DFT results

HfI2Cl (space group Ama2) was studied in rev-vdW-DF2, where its volume equals 34.1 Å³ per atom.

Within LDA, Pt2Co (space group I4/mmm) is found to have a volume of 13.3 Å³ per atom.

Within GGA-PBEsol, SrMg2SnGe (space group I4mm) (1 + 1 superlattice) is found to have a volume of 25.2 Å³ per atom.

KFeO3 (space group Pm-3m) was studied in CHGNet 0.3.0 (machine-learned potential), where its volume equals 12.2 Å³ per atom.

BaSrO2 (space group P-6m2) (3 + 3 superlattice) was studied in HSE06, where its volume equals 18.6 Å³ per atom.

PbCu2O3 (space group Pmmn) was studied in r²SCAN, where its volume equals 14.5 Å³ per atom.

Within PET-OMat-S (machine-learned potential), Ta2WAl (space group P4/mmm) is found to have a volume of 17.0 Å³ per atom.

ordered RhSn0.5Si0.5S (space group P2_1) (2 + 2 superlattice) was studied in GGA-PBEsol, where its volume equals 16.8 Å³ per atom.

ordered LaTa0.5Nb0.5O4 (space group Cm) (2 + 2 superlattice) was studied in MACE-MPA-0 (machine-learned potential), where its volume equals 14.1 Å³ per atom.

Within r²SCAN, AuAlS2 (space group P3m1) is found to have a volume of 18.2 Å³ per atom.

Nb5Ag (space group Cmmm) was studied in PET-MAD-S 1.6 (machine-learned potential), where its volume equals 17.9 Å³ per atom.

Within r²SCAN, BaSrCaIn2Sb4 (space group Cm) (1 + 1 superlattice) is found to have a volume of 33.5 Å³ per atom.

Cu3FeSe4 (space group P-43m) was studied in r²SCAN, where its volume equals 21.1 Å³ per atom.

WIr2Pt2 (space group P4/m) (1 + 1 superlattice) was studied in PET-OMat-S (machine-learned potential), where its volume equals 15.1 Å³ per atom.

Ag2AlInSe4 (space group Pm) (1 + 1 superlattice) was studied in r²SCAN, where its volume equals 26.6 Å³ per atom.

ZrTiTe2 (space group P-6m2) (1 + 1 superlattice) was studied in r²SCAN, where its volume equals 22.8 Å³ per atom.